DFT results

formula	space group	case	measured	theory	remark	result
T-phase (P42/nmc) HfO2 (110) film with 8 layers of metal ions and vacuum on both sides	-	indexed with a = 3.6 Å, b = 3.6 Å, c = 5.2 Å, coverage of 2 H2O per 26 Å² on each surface	-	r2SCAN+rVV10	not checked against measurements; it may have no barrier to the lower form; only metastable	diagonal component of the surface stress tensor along the 5.04 Å cell edge (tension positive) -0.96 N/m; transverse surface stress (90° to the 5.04 Å cell axis, tensile > 0) 0.28 N/m; magnitude of the surface stress fxy (x along the 5.04 Å cell edge) 0.01 N/m
substrate-free film of 6 cation layers cut parallel to (10-10) from a wurtzite-type ZnO crystal (P63mc)	-	double-sided adsorption, 3 H2O per side per (2×1) cell of 34 Å²	-	r2SCAN+rVV10	not checked against measurements; some molecules are loosely bound and turn easily; sensitive to the arrangement of H	absolute electrostatic potential energy difference between the vacuum regions on either side of the slab 0.01 eV; change in ionization potential relative to the bare film (from the bulk VBM, averaged over both surfaces) -0.13 eV
the gas-phase reaction PMe2(OSiMe3) → PMe2 + OSiMe3	-	-	-	ωB97M(2)//PBE0-D3(BJ)	not checked against measurements	BDE at 298 K 424.6 kJ/mol
Hf2 Si1	I4/mcm	hafnium vacancy (V_Hf)	-	r2SCAN + dilute-defect thermodynamics	not checked against measurements	effective defect formation energy in the stoichiometric compound at low temperature 4.04 eV
fluorinated monoclinic ZrO2(-111), with 18.0 F per nm²	-	etch step *ZrF5 + HCl(g) → *ZrF5-Cl + H (on 1 O) (HCl splitting its H-Cl bond), supercell cross-section 1.33 nm²	-	r2SCAN+rVV10	the surface is metastable, as it has a lower form	E_HOMO − E_vac of the slab before reaction -9.62 eV; vacuum-referenced lowest unoccupied eigenvalue of the slab prior to the step -4.91 eV; Δμz per cell (TS − initial surface, z pointing out of the surface) -0.10 e Å
bare Mo(110)	-	Mo(CO)6 adsorbed on a full inhibitor layer of ethanethiol (bound by EtSH → C2H5S* + ½ H2; 5.9 per nm²), 1.54 nm² cell	-	r2SCAN+rVV10	-	nearest-neighbour distance from the molecule's O to inhibitor H 2.58 Å; h(Mo) of the precursor above the uppermost heavy atom of the unperturbed layer 3.6 Å; net charge of the adsorbed molecule by Bader charge analysis -0.18 e
β-Ga2O3 (010) surface without adsorbates	-	surface O atom (bonded to Ga, and to Hf of the adsorbate; 0.8 Å above the adsorbate-free surface's top heavy atom) beside the adsorbed product of the step HfCl4 → HfCl3* + Cl*, 0.73 nm⁻² coverage	-	r2SCAN+rVV10	the surface is metastable, as it has a lower form; the product may have lower forms	bond length d(O-Ga) 1.79 Å; surface–adsorbate O–Hf bond length 1.87 Å
gaseous Nb(NtBu)Cl	-	name: (tert-butylimido)chloroniobium	-	PBE0-D3(BJ)//ωB97X-D3(BJ)	not checked against measurements	ionisation energy (vertical) 7.01 eV; adiabatic ionization potential 6.80 eV; EA_vert 0.94 eV
clean (110) facet of W	-	reaction Hf(NMe2)4 → Hf(NMe2)3* + NMe2* (Hf(NMe2)4 = tetrakis(dimethylamido)hafnium) at a full inhibitor layer of 1-hexyne (bound by BuCCH → C6H9* + ½ H2; 5.4 per nm²), less one molecule per cell,, simulation cell cross-section 1.48 nm²	-	optB88-vdW//r2SCAN+rVV10	not checked against measurements; from a constrained structure, not a true saddle	ΔE‡ relative to the separated reactants 3.94 eV; activation energy from the adsorbed state 4.70 eV; change in transition-state energy due to the inhibitor (inhibited − uninhibited, most favorable site on each) 6.90 eV
α-cristobalite SiO2(101) with 4.9 single silanols per nm²	-	etch step (*O)3SiH + HF(g) → (*O)2SiHF + *OH (HF breaking the Si-O back bond), 1.63 nm² cell	-	r2SCAN+rVV10	-	out-of-plane dipole change per cell with the reaction products still adsorbed (relative to the surface before reaction, positive outwards) 0.04 e Å
[Pt(NH3)2(H2O)2]²⁺(aq) + NH3(aq) ⇌ [Pt(NH3)3(H2O)]²⁺(aq) + H2O	-	-	-	PBE0-D3(BJ)/SMD//B3LYP-D4 with no outer waters	the same calculation in ωB97M-V/SMD missed its lab check; the method's mean absolute error on like measurements is 8.8 log units	log10 of the association constant at 25 °C 14.6
organosilicate glass (SiCOH) with CH3/Si = 1/3 (Si30C10O55H30 model)	-	one NO molecule	-	transition-state theory on rev-vdW-DF2 on r2SCAN+rVV10 geometries	not checked against measurements; the glass is a bond-switching model; the search can miss sites where the gas takes an electron or reacts; uncertain by an order of magnitude or more; a real film may be far more permeable; in some cells the gas only turns or shifts at the saddle, or the top is approximate, as no saddle converged, or the barrier is only a lower bound for its path	common logarithm of the infinite-dilution permeability in mol m⁻¹ s⁻¹ Pa⁻¹ at T = 25 °C (median of 5 supercells) -22.1; common logarithm of the infinite-dilution permeability in mol m⁻¹ s⁻¹ Pa⁻¹ at T = 200 °C (median of 5 supercells) -19.4; common logarithm of the infinite-dilution permeability in mol m⁻¹ s⁻¹ Pa⁻¹ at T = 400 °C (median of 5 supercells) -18.0
surface reaction cyclo[SiSiSi](ads) → SiSiSi(ads) on Ru(0001)	-	-	-	harmonic transition-state theory on rev-vdW-DF2	this method missed its lab check on barriers; an adsorbate's atoms are at most weakly bonded to each other	decadic logarithm of the forward rate coefficient in s⁻¹ at 200 °C 8.8; decadic logarithm of the forward rate coefficient in s⁻¹ at 300 °C 9.5; decadic logarithm of the forward rate coefficient in s⁻¹ at 400 °C 10.0; log₁₀ of the backward rate constant kb (s⁻¹) at 300 °C 11.0
an isolated pair of neutral V and Rb atoms	-	lowest electronic state found, relative to the separate atoms	-	scalar-relativistic MP2	not checked against measurements	E_int at R = 0.35 Å 4075.6 eV; E_int at R = 0.4 Å 2783.8 eV; E_int at R = 0.45 Å 1967.5 eV; E_int at R = 0.5 Å 1439.6 eV; E_int at R = 0.6 Å 832.2 eV; E_int at R = 0.7 Å 506.0 eV
gas-phase reaction MoOBr → MoO + Br	-	-	-	ωB97M-V//PBE0-D3(BJ)	not checked against measurements	ΔH_298K of reaction 395.4 kJ/mol
Si–N bond cleavage in Si(NH2)F2-N(SiH3)2 (silicon nitride cluster model) via acid hydrolysis with aqueous H3O⁺	-	3 additional explicit water molecules, 1 M etchant, associative mechanism	-	r2SCAN-D4/SMD//B3LYP-D4	this method missed its lab check	ΔG(separated reactants → reactant complex) at 25 °C 26.7 kJ/mol; activation free energy from the separated reactants to the first transition state (Si–O bond formation) at 25 °C 37.1 kJ/mol; ΔG(INT1, adduct) at 25 °C relative to separated reactants -9.3 kJ/mol; Gibbs energy ΔG of the 2nd intermediate (addition complex) relative to the infinitely separated reactants at 25 °C -7.6 kJ/mol; ΔG‡ for H transfer via TS3 measured from the separated reactants at 25 °C 7.9 kJ/mol; G(INT3, adduct) − G(separated reactants) at 25 °C -12.3 kJ/mol
3C-SiC	F-43m	B on Si's site, in its lowest form at each charge	SiC (3C, F-43m): defect level above the valence band 350 meV, or 0.35 eV (for B, shallow acceptor)	DD-r2SCAN	not checked against measurements	ε(-/0) − Ev 0.60 eV; pressure coefficient of the (0/-1) charge transition level with respect to the valence band edge -13 meV/GPa; pressure coefficient of EC − ε(0/-1) 11 meV/GPa
gas-phase abstraction Pt(MeCp)(CH3)3 + H → Pt(MeCp)(CH2)(CH3)2 + H2	-	-	-	transition-state theory with Eckart tunneling on ωB97M-V//ωB97X-D3(BJ)	not checked against measurements	log10 k at 100 °C (high-pressure limit, k in cm³ molecule⁻¹ s⁻¹) -15.1; log10 k at 200 °C (high-pressure limit, k in cm³ molecule⁻¹ s⁻¹) -14.3; log10 k at 300 °C (high-pressure limit, k in cm³ molecule⁻¹ s⁻¹) -13.7; log10 k at 400 °C (high-pressure limit, k in cm³ molecule⁻¹ s⁻¹) -13.3
underdense amorphous InGaZnO4 of density 5.53 g/cm³	-	Zn atom (bonded to 4 O; 3.24 Å from the defect) at interstitial H (charge -1; as a hydroxyl; nearest metals Ga at 2.2 Å, Zn at 2.4 Å, In at 2.7 Å, Ga at 2.8 Å and Zn at 2.9 Å)	-	LAK on r2SCAN geometries	such values missed their lab check; a learned potential made the glass; metals trap two of the electrons, and in HSE06 such forms are almost never as stable as charge +1; includes a lasting rearrangement of the glass	zinc-67 quadrupolar coupling C_Q -21.7 MHz
amorphous indium gallium zinc oxide with an atomic ratio of In:Ga:Zn = 1:3:6	-	In atom (with a share of the trapped electrons; neighbours O at 2.05, 2.15, 2.21 and 2.24 Å; nearest metal Ga at 2.60 Å; 4.67 Å from the defect) at an O vacancy holding one H (charge -1; as H on metal; the missing O was bonded to 2 In, 1 Ga and 1 Zn; nearest metals In at 2.0 Å, Zn at 2.0 Å, Ga at 2.5 Å, In at 2.6 Å and Zn at 3.1 Å)	-	LAK on r2SCAN geometries	such values missed their lab check, which had only other elements; a learned potential made the glass; the structure isn't a minimum in HSE06; metals trap two of the electrons, and in HSE06 such forms are almost never as stable as charge +1; includes a lasting rearrangement of the glass; the sign means little, as η is near 1	¹¹⁵In quadrupolar coupling constant C_Q 157 MHz; asymmetry parameter of the nuclear quadrupole interaction 0.95
gaseous GaMe2(OH2)	-	name: aquadimethylgallium	-	ωB97X-D3(BJ)	-	E_ZPE 2.584 eV
amorphous In-Ga-O (In:Ga = 1:1) containing one interstitial N2 molecule	-	at the edge of a void, where it stays intact as N2 at net charge 0, neither N attached to a metal, electron chemical potential at the CBM, N2 gas reservoir	-	HSE	a learned potential made the glass; not checked against measurements; without dispersion; one site in one model	energy of formation for charge state 0 2.14 eV
(2×1)-reconstructed Si(100) carrying one Cl on every dimer atom	-	etch step (*Ge)SiCl3 → *GeCl + SiCl2(g) (SiCl2 leaving; once the site has reacted with 2 Cl2; Ge in place of two of the site's Si neighbours), 1.18 nm^2 surface supercell	-	ωB97M-V//r2SCAN+rVV10	r2SCAN+rVV10 missed its lab check on desorption; includes the strain of a crowded layer	ΔE to the separated products 1.24 eV; energy to desorb the gaseous product 0.15 eV
an O vacancy holding one H in amorphous In-Ga-Zn oxide (In:Ga:Zn = 5:1:6)	-	Fermi level at the conduction band minimum, against ½O2 and ½H2	-	HSE06 (relaxed in HSE06)	a learned potential made the glass; not checked against measurements	standard deviation of the site-dependent formation energy for the charge state q = +1 0.29 eV